- near-interface regular Si–O bond, a-La₂O₃ on a-SiO₂, 2.7 Å into the amorphous SiO2 from interface 1, total charge 0, reaction: Si-O + HCl → Si-Cl + H-O: r2SCAN (remark: one path at one site in one model; not checked against measurements) energy of the initial state relative to the neutral site alone and HCl in the gas -0.20 eV, energy of the transition state relative to the neutral site alone and HCl in the gas 2.76 eV, energy of the final state relative to the neutral site alone and HCl in the gas -0.72 eV
- oxygen vacancy close to the Si(001)–SiO₂ interface in structural model 2, 1.4 Å into the Si from interface 1, total charge 0, reaction: Si-Si + HCl → Si-Cl + H-Si: r2SCAN+rVV10 (remark: one path at one site in one model; may include a change elsewhere in the stack; not checked against measurements) energy of the initial state relative to the neutral site alone and HCl in the gas -0.34 eV, energy of the transition state relative to the neutral site alone and HCl in the gas 0.96 eV, energy of the final state relative to the neutral site alone and HCl in the gas -0.37 eV